Computed values

| Compound | Case | Method | Ga-N distance at the transition state (a bond that the reaction forms) [Å] | C-In distance at the transition state (a bond that the reaction forms) [Å] | Ga-C distance at the transition state (a bond that the reaction breaks) [Å] | Lower bound on the transition state's imaginary frequency [cm-1] |
|---|---|---|---|---|---|---|
| clean InN(10-10) | reaction Ga(C2H5)3(g) → Ga(C2H5)2* + C2H5* (dissociative adsorption; Ga(C2H5)2 goes to the N atom and C2H5 to the In atom) at two bonded surface atoms (bare In and bare N), 1.61 nm² cell | r²SCAN+rVV10 | 2.02 | 2.73 | 2.08 | 73 |